When a Fe_Al center in w-AlN (charge -1, spin 2, about Cs symmetry, nucleus: Al with 4 N at 1.84 to 1.91 Å, 3.1 Å from the atom with the most spin, mean of 2 alike) is calculated with HSE06 hybrid DFT (remark: the isotropic part lacks core polarization), the principal ²⁷Al hyperfine value (smallest in size) is 2.25 MHz, the principal ²⁷Al hyperfine value (middle in size) is 2.63 MHz and the principal ²⁷Al hyperfine value (largest in size) is 4.36 MHz. When Zr_Al–H_i in corundum (Al2O3) (charge -1, spin 1/2, about C1 symmetry, nucleus: Al with 6 O at 1.85 to 2.01 Å, 3.44 Å from the atom with the most spin) is calculated with HSE06 hybrid DFT (remark: the isotropic part lacks core polarization), the principal ²⁷Al hyperfine value (smallest in size) is 14.9 MHz, the principal ²⁷Al hyperfine value (middle in size) is 15.4 MHz and the principal ²⁷Al hyperfine value (largest in size) is 17.9 MHz.